DFT results

With BEEF-vdW, we obtain for SrAg2TeS (space group Cmcm, no. 63) an enthalpy of formation of -0.8 eV per atom.

With rev-vdW-DF2, we obtain for Ta5Se2 (space group I4/mmm, no. 139) an enthalpy of formation of -0.4 eV per atom.

Calculations on Cd2Si2P3As (space group C2, no. 5) with PBEsol+D3(BJ) (remark: doubtful: it includes the strain energy of another functional's geometry) yield an enthalpy of formation of -0.1 eV per atom.

With SevenNet-l3i5 (machine-learned potential), we obtain for Cs2ZnCl4F (space group P4/mmm, no. 123) an enthalpy of formation of -1.6 eV per atom.